First-principles data

AM05 predicts that Mo1 W2 [P3̄m1, No. 164] has a DOS near EF (about ±0.2 eV) of 0.490 states/eV per atom and a mean Fermi velocity ⟨vF⟩ of 7.986 10⁵ m/s.
PBE gives rock-salt scandium monobismuthide a DOS near EF (about ±0.2 eV) of 0.199 states/eV per atom, a mean Fermi velocity ⟨vF⟩ of 6.027 10⁵ m/s, a Drude ħω_p (rms average over x, y and z) of 2.661 eV and a direction-averaged ρλ of 44.32 10⁻¹⁶ Ω m².
PBEsol predicts that SnSi3C2Ge2 [Cm] (-1% uniaxial strain along [001]) has a DOS near EF (about ±0.2 eV) of 0.095 states/eV per atom, an E_strained − E_unstrained of 0.958 meV atom⁻¹ and a uniaxial stress (tension positive) of -1.818 GPa.
PBEsol predicts that Hg1 Pb1 S1 Se1 [Pmm2, No. 25] has a DOS near EF (about ±0.2 eV) of 0.192 states/eV per atom and a mean Fermi velocity ⟨vF⟩ of 6.443 10⁵ m/s.